With PET-MAD-S 1.6+D3(BJ) (machine-learned potential), we obtain for PtHf2S5Se [P3m1, #156] a lowest zone-center optical phonon frequency (negative if imaginary) of 21.44 cm^-1.
Calculations on CsB3S5 [P1, #1] with r²SCAN (remark: without LO-TO splitting) yield a highest optical phonon frequency at Γ of 960 cm^-1.